According to PBE+U, monoclinic Mo<sub>2</sub>NiNaO<sub>8</sub> (space group P2/c, no. 13) has a largest spin moment on one atom of 1.500 μB.
At the PBE level, rhombohedral ordered Sn<sub>0.125</sub>Si<sub>0.875</sub>C (space group R3m, no. 160) (biaxially strained by +3% in the (0001) plane, cell otherwise fixed) shows a hole mass (harmonic mean over directions) of 0.628 m_e, an energy relative to the unstrained cell of 30.67 meV/atom and a mean in-plane stress, positive in tension of 13.78 GPa.
According to r2SCAN, a sheet of PbSb<sub>2</sub>Te<sub>4</sub> has an electron affinity of 4.15 eV.
At the PBE+D3(BJ) level, hexagonal InTe (space group P6<sub>3</sub>/mmc, no. 194) ((0001) in-plane biaxial strain of -1.2%) shows a lowest optical phonon at the zone centre (negative if imaginary) of 17.57 cm⁻¹.
At the PBE level, monoclinic Pt<sub>3</sub>Se<sub>4</sub>Te<sub>2</sub> (space group C2/m, no. 12) (pressurized to 0.5 GPa) shows a calculated band gap of 0.00 eV.
At the LDA level, perovskite-type Rh<sub>3</sub>GdB (+3% shear, axes [110] and [001]) shows a density of states within about 0.2 eV of the Fermi level of 0.672 states/eV per atom, a spin polarisation near the Fermi level of -0.36 % and a largest spin moment on one atom of 7.083 μB.
At the HSE06@PBE level, Mg6O5S (space group P2/m) (-0.75% uniaxial strain along [010]) shows a calculated smallest direct gap of 3.132 eV.
At the rev-vdW-DF2 level, trigonal ordered InSe<sub>0.75</sub>S<sub>0.25</sub> (space group P3m1, no. 156) shows a volume of 29.1 Å³ per atom.
According to PET-OMat-S (machine-learned potential), orthorhombic SnMn<sub>2</sub>S<sub>4</sub> (space group Cmmm, no. 65) (biaxially strained by +2.4% in the (001) plane, cell otherwise fixed) has an energy relative to the unstrained cell of 7.387 meV/atom and a mean in-plane stress, positive in tension of 2.338 GPa.
According to PET-MAD-S 1.6 (machine-learned potential), rhombohedral ordered GaP<sub>0.6</sub>As<sub>0.4</sub> (space group R3m, no. 160) (remark: without LO-TO splitting) has a top optical phonon of 373 cm⁻¹.
When unstrained V2O3 (phase not stated) is measured, the ordered moment is 1.2 μB (for V, antiferromagnetic insulating phase). According to PBE, orthorhombic V<sub>2</sub>O<sub>3</sub> (space group Pnma, no. 62) (in the Ti<sub>2</sub>O<sub>3</sub> lattice) has a density of states within about 0.4 eV of the Fermi level of 0.718 states/eV per atom, a spin polarisation near the Fermi level of 66.71 % and a largest spin moment on one atom of 1.704 μB.
According to PBEsol, orthorhombic Zn<sub>6</sub>CdO<sub>7</sub> (space group Imm2, no. 44) (biaxially strained by +2.4% in the (010) plane, cell otherwise fixed) has an energy relative to the unstrained cell of 12.21 meV/atom and a mean in-plane stress, positive in tension of 6.575 GPa.
At the PBEsol level, orthorhombic AlLiF<sub>4</sub> (space group Cmmm, no. 65) shows a calculated smallest direct gap of 7.463 eV.
According to AIREBO (force field), a sheet of C (remark: without LO-TO splitting) has a top optical phonon of 1766 cm⁻¹.
At the HSE06@PBE level, cubic LiH (space group Fm-3m, no. 225) (+1% strain applied along the [111] axis) shows a calculated smallest direct gap of 3.990 eV.
According to MACE-MPA-0 (machine-learned potential), trigonal Ge<sub>2</sub>SnC<sub>3</sub> (space group P3m1, no. 156) (remark: doubtful: it includes the strain energy of another functional's geometry) has an energy of formation of 0.86 eV per atom.